monoclinic In$_2$AsSb in No. 6, neutral antimony-on-indium antisite (site 3 of 6), supercell size: 24 atoms, reference: pure elements by PBEsol+D3(BJ) (remark: doubtful: it includes the strain energy of another functional's geometry) → energy of formation 1.50 eV
GaSO3H in No. 2 by r²SCAN → ρ$_{calc}$ 3.151 g/cm^3, average nearest-neighbour interatomic distance 1.533 Å, lattice parameter a 5.201 Å, b-axis lattice constant 5.381 Å, cell parameter along the c axis 6.272 Å, average bond length from Ga to its 6 closest atoms 2.113 Å
orthorhombic ScZrRuIr in No. 44 by MS-B86bl → density of electronic states g(E) within roughly 0.4 eV on either side of the Fermi level 0.332 states/eV per atom
Hf3Zr4CN6 in P1, neutral Zr vacancy (site 2 of 4), 28-atom cell by HSE → density of electronic states g(E) within roughly 0.4 eV on either side of the Fermi level 0.215 states/eV per atom
tetragonal Zr$_8$C$_4$O in No. 115, neutral interstitial zirconium, supercell size: 26 atoms, reference: pure elements by LDA (remark: doubtful: it includes the strain energy of another functional's geometry) → energy of formation 3.83 eV
tetragonal V$_4$Al$_5$(001) in No. 139, thickness t = 5.3 Å by v2-sregTM → WF 4.37 eV
YSc7 in Fm-3m, Zr substituting for Y, 1 in 4 by GGA-PBEsol → density of electronic states g(E) within roughly 0.4 eV on either side of the Fermi level 1.720 states/eV per atom
tetragonal Cs$_2$MgI$_4$ in No. 139, neutral magnesium vacancy, 35-atom supercell by r²SCAN (remark: doubtful: the moment doesn't fit the electron count, so bands are partly filled on this k-mesh) → total magnetization of the cell 1.5 Bohr magnetons, largest on-site spin moment 0.284 Bohr magnetons